First-principles data

When the (311) surface of Pd2P (Fm-3m) (8.5 Å film) is calculated with DFT-HSE06, the calculated bandgap is 0.00 eV.

When the Mn_{Co} defect in Al3Co2 (I4/mmm) (sublattice concentration 1/10) is calculated with DFT (LDA), the electronic DOS in a window of about ±0.4 eV centered on the Fermi energy is 0.622 states/eV per atom, the spin polarization ratio near the Fermi energy is -5.38 %, the net spin magnetic moment per cell is 3.816 μ_B and the largest local magnetic moment (spin contribution) is 0.491 μ_B.

When the (100) surface plane of BiLiSr (P4/nmm) (film 7.2 angstroms in thickness) is calculated with DFT-PBEsol, the calculated bandgap is 0.46 eV.

When a (100)-oriented film of CaCuP2 (slab thickness of about 10 Å, indexed in the ordered cell, Ca atoms nearest the surface replaced with Sr) is calculated with DFT-HSE06 (remark: doubtful), the electronic DOS in a window of about ±0.2 eV centered on the Fermi energy is 0.258 states/eV per atom.

When the Cl_{Se} defect (next to 2 Mn) in CsGdMnSe3 (Cmcm) (sublattice concentration 1/18) is calculated with HISS (remark: not the ground state), the calculated largest energy gap near the Fermi level is 2.219 eV, the net spin magnetic moment per cell is 71 μ_B and the largest local magnetic moment (spin contribution) is 7.044 μ_B.

When Ir5Ru7 (P3m1) is calculated with DFT-r2SCAN, the a-axis length is 2.717 Å and the c-axis lattice parameter is 25.90 Å.

We ran mTASK on CuMg14Nb (P-6m2) and found that its electronic DOS in a window of about ±0.4 eV centered on the Fermi energy is 0.368 states/eV per atom.

We ran DFT-r2SCAN on C2HfTa3 (P-3m1) and found that its a-axis length is 6.294 Å and its c-axis lattice parameter is 5.027 Å.